Simulation summary

clean bixbyite In2O3(111) surface, surface In atom (bonded to 5 O, and to F of the adsorbate; 1.2 Å below the adsorbate-free surface's top heavy atom; one of 2 alike) beside reacted WF6 (split into F5W (on In and O) and F (on In)), θ = 0.56 nm⁻² by PBEsol ΔSCF on r2SCAN+rVV10 geometries (remark: its lab check passed, but had no case like this; other products may be lower) → ΔEB(In 3d5/2) relative to the substrate line 0.22 eV
bare InP(110) surface, surface In atom (bonded to 3 P, and to 2 F of the adsorbate; 2.4 Å below the adsorbate-free surface's top heavy atom) beside reacted ClF3 (split into Cl (on In and P), 2 × F (on In) and F (on P)), θ = 0.68 nm⁻² by PBEsol ΔSCF on r2SCAN+rVV10 geometries (remark: its lab check passed, but had no case like this; other products may be lower) → ΔEB(In 3d5/2) relative to the substrate line 0.14 eV